DFT results

[r²SCAN with HSE06's shift] amorphous Ga0.28Ge0.14Sb0.15Te0.43 (remark: a learned potential made the glass): index of refraction at 1550 nm = 4.288
[r²SCAN with HSE06's shift] amorphous Ge0.05As0.23Se0.72 (remark: a learned potential made the glass): index of refraction at 1550 nm = 2.698
[r²SCAN with HSE06's shift] amorphous Ge0.27Te0.36Se0.27S0.1 (remark: a learned potential made the glass): index of refraction at 1550 nm = 3.345
[r²SCAN with HSE06's shift] amorphous Ge0.31As0.18Te0.24Se0.27 (remark: a learned potential made the glass): index of refraction at 1550 nm = 3.708
[r²SCAN with HSE06's shift] amorphous Ge0.09Sb0.39Se0.52 (remark: a learned potential made the glass): index of refraction at 1550 nm = 3.584
[r²SCAN with HSE06's shift] amorphous Ge21S65Te14 (remark: a learned potential made the glass): index of refraction at 1550 nm = 2.356
[r²SCAN with HSE06's shift] amorphous Ge0.32Sb0.2Se0.28S0.2 (remark: a learned potential made the glass): index of refraction at 1550 nm = 3.437
[r²SCAN with HSE06's shift] amorphous Ga0.21Te0.79 (remark: a learned potential made the glass): index of refraction at 1550 nm = 4.154
[r²SCAN with HSE06's shift] amorphous As0.17Sb0.33Se0.5 (remark: a learned potential made the glass): index of refraction at 1550 nm = 3.480
[r²SCAN with HSE06's shift] amorphous Ge23Se77 (remark: a learned potential made the glass): index of refraction at 1550 nm = 2.490
[r²SCAN with HSE06's shift] amorphous Ge12Si9S79 (remark: a learned potential made the glass): index of refraction at 1550 nm = 1.980
[r²SCAN with HSE06's shift] amorphous Sn0.08Ge0.24Te0.68 (remark: a learned potential made the glass): index of refraction at 1550 nm = 4.696
[r²SCAN with HSE06's shift] amorphous In0.13Ge0.19Se0.68 (remark: a learned potential made the glass): index of refraction at 1550 nm = 2.661
[r²SCAN with HSE06's shift] amorphous As0.16S0.84 (remark: a learned potential made the glass): index of refraction at 1550 nm = 2.173
[r²SCAN with HSE06's shift] amorphous Ge0.34Si0.31Se0.35 (remark: a learned potential made the glass): index of refraction at 1550 nm = 3.301
[r²SCAN with HSE06's shift] amorphous Si0.2As0.09Te0.71 (remark: a learned potential made the glass): index of refraction at 1550 nm = 3.770
[r²SCAN with HSE06's shift] amorphous Ge0.14Sb0.53Se0.33 (remark: a learned potential made the glass): index of refraction at 1550 nm = 4.739
[r²SCAN with HSE06's shift] amorphous Ge0.13Te0.11Se0.27S0.49 (remark: a learned potential made the glass): index of refraction at 1550 nm = 2.467
[r²SCAN with HSE06's shift] amorphous Ge0.06As0.19Te0.68Se0.07 (remark: a learned potential made the glass): index of refraction at 1550 nm = 4.626
[r²SCAN with HSE06's shift] amorphous As0.08Te0.27Se0.65 (remark: a learned potential made the glass): index of refraction at 1550 nm = 3.374
[r²SCAN with HSE06's shift] amorphous Ge0.35Sb0.24Te0.29S0.12 (remark: a learned potential made the glass): index of refraction at 1550 nm = 4.665
[r²SCAN with HSE06's shift] amorphous In0.15Se0.66S0.19 (remark: a learned potential made the glass): index of refraction at 1550 nm = 2.782
[r²SCAN with HSE06's shift] amorphous As0.48Se0.52 (remark: a learned potential made the glass): index of refraction at 1550 nm = 3.003
[r²SCAN with HSE06's shift] amorphous Si0.13Se0.87 (remark: a learned potential made the glass): index of refraction at 1550 nm = 2.415